{"formula": "CaLa2HfO6", "sg": "P21/c", "xc": "DFT-LDA", "formation energy [eV per atom]": -3.83}
{"formula": "Sr4Hf3O10", "sg": "I4/mmm", "xc": "r2SCAN meta-GGA", "volume [Å³ per atom]": 14.5}
{"formula": "WSnS2Te2", "sg": "P-6m2", "case": "at 6 GPa", "xc": "PBE+D3(BJ)", "lattice constant a [Å]": 3.135, "lattice constant c [Å]": 14.64, "density [g/cm³]": 8.287, "mean distance to the nearest neighbour [Å]": 2.767, "mean distance from the Sn site to its 6 nearest neighbours [Å]": 3.135}
{"formula": "Li3Pb", "sg": "Fm-3m", "xc": "PET-MAD-S 1.6 (machine-learned potential)", "bulk modulus [GPa]": 27}
{"formula": "SnGeSeTe", "sg": "R3m", "xc": "r2SCAN meta-GGA", "hole mass (harmonic mean over directions) [m_e]": 0.123}
{"formula": "GaTe", "case": "two-dimensional crystal", "xc": "PBE+D3(BJ)", "computed smallest direct gap [eV]": 1.912}
{"formula": "ordered InP0.8As0.2", "sg": "I-4", "case": "at 4 GPa", "xc": "PET-OMAD-S+D3(BJ) (machine-learned potential)", "volume [Å³ per atom]": 23.9}
{"formula": "Li2MgTa2O7", "sg": "I4/mmm", "xc": "DFT (PBE)", "volume [Å³ per atom]": 11.9}